Calculated properties

When Ge1 S2 (P4$_2$/nmc) is calculated with DFT-HSE06, the computed monolayer band gap is 2.65 eV.
When the Se$_\text{i}$ defect in ordered Mg$_{0.25}$Hg$_{0.75}$Se (P$\bar{4}$3m) is calculated with r²SCAN+rVV10 with HSE06 band edges (remark: further charges may be stable), the unpaired-spin count for q = +4 is 0.00, the unpaired-spin count for q = +2 is 0.00, the unpaired-spin count for q = +1 is 1 and the unpaired-spin count for q = 0 is 0.00.
When N5 Sc1 Ti4(011) surface (Immm) (terminated by half a plane of N over Ti, N, Ti, N and Sc) is calculated with DFT-r2SCAN, the surface energy σ is 1.9 J/m².
We ran DFT-HSE06 on Ga2 Mn1 Se4(001) surface (P$\bar{4}$2m) (terminated by half a plane of Mn over 2 Se, from the bulk band edges) and found that its electron affinity is 4.7 eV.
We ran DFT-r2SCAN on thiospinel CuV$_2$S$_4$(111) surface (terminated by V over Cu) and found that its electron work function is 3.7 eV.
We ran DFT-HSE06 on the (101) surface of Ag4Bi2O5 (Pnna) (ending in BiO over O, from the bulk band edges) and found that its electron affinity is 2.8 eV.
We ran r²SCAN+rVV10 on Mn1 P1 S3(011) surface (C2/m) (terminated by half a plane of S over half a plane of S, MnP, half a plane of S and 2 S) and found that its surface energy σ is 0.4 J/m².
When an indium dopant on a tin site in t-BaSnF4 is calculated with r²SCAN+rVV10 with HSE06 band edges, the emission bandwidth at room temperature for electron capture by a center of charge 0 is 0.66 eV.